{"formula": "(001)-oriented PtAgO₂ surface", "sg": "P2/m", "case": "slab thickness = 8.4 Å", "xc": "GGA-PBEsol", "work function [eV]": 5.63}
{"formula": "(100)-oriented GdCuO₃ surface", "sg": "Pnma", "case": "slab thickness = 6.2 Å", "xc": "GGA-PBEsol", "net magnetization [Bohr magnetons per atom]": 1.40}
{"formula": "AgGeSeS₂", "sg": "C2/m", "xc": "HSE06+D3(BJ)", "calculated band gap [eV]": 0.00}
{"formula": "Co₈Al₇W", "sg": "I4/mmm", "case": "two dopants in close proximity", "xc": "r²SCAN", "DOS within ~0.4 eV of EF [states/eV per atom]": 0.409, "degree of spin polarisation around EF [%]": 46.00, "total spin magnetic moment of the cell [Bohr magnetons]": 8.004, "largest local spin magnetic moment μ_spin [Bohr magnetons]": 0.748, "pair association energy (negative favors association) [eV]": -0.284}
{"formula": "(100)-oriented D022 NbAl₃ surface", "sg": "I4/mmm", "case": "slab thickness = 7.6 Å", "xc": "HSE", "DOS within ~0.2 eV of EF [states/eV per atom]": 0.326}
{"formula": "SrY₂Al₉", "sg": "R-3m", "case": "Ba incorporated on the Sr sublattice, substitution level 1/4", "xc": "r²SCAN", "DOS within ~0.4 eV of EF [states/eV per atom]": 0.419}
{"formula": "Hf5SSe9", "sg": "P3m1", "case": "neutral Cu interstitial, 60-atom cell", "xc": "TM", "remark": "doubtful", "total spin magnetic moment of the cell [Bohr magnetons]": 0.068, "largest local spin magnetic moment μ_spin [Bohr magnetons]": 0.009}
{"formula": "La3Ni4Ga2", "sg": "C2/m", "xc": "r2SCAN-L", "DOS within ~0.4 eV of EF [states/eV per atom]": 0.802}
{"formula": "V₁₃Mo₃", "sg": "Amm2", "xc": "SCAN+rVV10", "DOS within ~0.4 eV of EF [states/eV per atom]": 1.330}
{"formula": "Na₂CdBr₂Cl₂", "sg": "Cmmm", "xc": "vdW-DF-C09", "remark": "doubtful", "hole eff. mass (directional harmonic avg.) [m_e]": 1.072}
{"formula": "MnGaGe", "sg": "P4/nmm", "case": "Al incorporated on the Ga sublattice, substitution level 1/8", "xc": "HSE", "DOS within ~0.4 eV of EF [states/eV per atom]": 0.272, "degree of spin polarisation around EF [%]": -2.55, "total spin magnetic moment of the cell [Bohr magnetons]": 30.16, "largest local spin magnetic moment μ_spin [Bohr magnetons]": 4.018}
{"formula": "Ca₆FeN₅", "sg": "P6₃/mcm", "case": "neutral Fe antisite on the Ca site, 24-atom supercell, referenced to the pure elements", "xc": "r2SCAN+rVV10", "energy of formation [eV]": 2.32}